Calculated properties

* bare Cu(111) vs. amorphous Si3N4 (4.3 nm⁻² NH2, 4.3 nm⁻² NH), initial uptake of bis(cyclopentadienyl)cobalt with no inhibitor, partial pressure of the precursor: 10 Pa: transition-state theory on optB88-vdW//r²SCAN+rVV10 (no better than guessing on published processes) (remark: r2SCAN+rVV10 missed its lab check on sticking probabilities; first steps on ideal surfaces, not a film's selectivity; one patch of a glass that a learned potential made; the slab has a lower form; this approach missed its lab check on selectivity; uptake on Cu(111) may be too high; uptake on Si3N4 may be too low) log10 of the ratio of the uptake rate on Cu(111) to that on Si3N4 at 150 °C 10.4, log10 of the ratio of the uptake rate on Cu(111) to that on Si3N4 at 250 °C 8.7, log10 of the ratio of the uptake rate on Cu(111) to that on Si3N4 at 350 °C 6.5